Calculated properties

Within r2SCAN+rVV10, a sheet of Sn2HfF8 (C2/m) (1 layer) (remark: doubtful: it includes the strain energy of another functional's geometry) is found to have a formation energy of -3.15 eV per atom.

WMo2Se6 (Cm) was studied in rev-vdW-DF2, where its formation energy equals -0.64 eV per atom.

InAlPAs (Pmm2) was studied in GGA-PBEsol, where its formation energy equals -0.33 eV per atom.

Zn2Mo3O8 (P63mc) was studied in HSE (remark: doubtful: this method may have relaxed the cell to another structure than the given one), where its formation energy equals -1.78 eV per atom.

magnesium molybdate (MgMoO4) (P4/nbm) was studied in HSE, where its formation energy equals -2.21 eV per atom. When MgMoO4 (C2/m) is measured, the formation enthalpy is -329.9 kcal/mol (298 K).

MgCdZn2Te4 (R3m) was studied in GGA-PBEsol, where its formation energy equals -0.48 eV per atom.

A 2D slab of MgSnGe2O6 (R3) (1-layer-thick film) was studied in GGA-PBEsol (remark: doubtful: it includes the strain energy of another functional's geometry), where its formation energy equals -1.79 eV per atom.

Sr4Pd8BiSb3 (Fmm2) was studied in vdW-DF-C09 (remark: doubtful: it includes the strain energy of another functional's geometry), where its formation energy equals -0.71 eV per atom.

Mg4PdPtCu6 (R-3m) was studied in r²SCAN, where its formation energy equals -0.33 eV per atom.

Within LDA, YAgAl4Ge2 (R-3m) (remark: doubtful: it includes the strain energy of another functional's geometry) is found to have a formation energy of -0.32 eV per atom.

CsH2I (Pmmn) was studied in PET-OMat-S (machine-learned potential), where its formation energy equals -0.83 eV per atom.

Co2Ni3As2 (Ibam) was studied in r²SCAN, where its formation energy equals -0.10 eV per atom.